DFT results

| compound | case | method | remark | result |
|---|---|---|---|---|
| amorphous-phase InGaZnO4 | O atom (bonded to 1 In, 2 Ga and 1 Zn; 3.08 Å from the defect) at an O vacancy (charge 0; the missing O was bonded to 1 In, 1 Ga and 2 Zn; nearest metals In at 1.7 Å, Ga at 1.7 Å, Zn at 2.4 Å, Zn at 2.8 Å and In at 3.6 Å) | HSE06 on r2SCAN geometries | such values missed their lab check; a learned potential made the glass; the sign means little, as η is near 1 | oxygen-17 quadrupolar coupling C_Q -2.81 MHz |
| amorphous ternary oxide containing gallium and zinc in a mole ratio of 1 to 1 | Zn atom (bonded to 4 O; 3.08 Å from the defect) at an O vacancy (charge +2; the missing O was bonded to 2 Ga and 1 Zn; nearest metals Ga at 1.9 Å, Ga at 2.0 Å, Zn at 2.2 Å, Zn at 3.1 Å and Ga at 3.2 Å) | DFT-r2SCAN | not checked against measurements; a learned potential made the glass; without the cell's charged background, about 0.2 eV higher per unit of positive charge; with the core hole its sign may differ | Zn 1s BE shift (initial state only) vs. mean Zn BE of the defect-free film 0.08 eV; initial-state Zn 1s core-level shift (CLS) from the same atom's binding energy in the pristine structure 0.43 eV |
| OH-terminated amorphous SiO2 (4.1 OH nm⁻²) | band of the umbrella of CH3 bonded to N (2 modes per cell) at the reacting site after the step O-H* + O-Hf(NEtMe)3* → (O)2Hf(NEtMe)2* + HNEtMe (earlier: Hf(NEtMe)4 binds at O-H and loses NEtMe as HNEtMe), computational cell 1.5 nm² in area | DFT-PBEsol | not checked against measurements; one small patch, and a learned potential made the glass; the product may have lower forms | out-of-plane IR intensity per cell 7.5 km/mol |
| (0001) face of ruthenium with 25% of its hcp hollows filled by oxygen in a 2×2 superstructure | F atom (bonded to B, and to Ru of the surface) of intact adsorbed BF3, areal coverage of 0.99 per square nanometer | r2SCAN on r2SCAN+rVV10 geometries | - | initial-state Bader charge of F (no core hole) -0.81 e; q_Bader(F) with the core hole (hole charge included) -0.06 e; adsorbate Bader electron gain in the core-hole state (overstates charge transfer) 0.24 |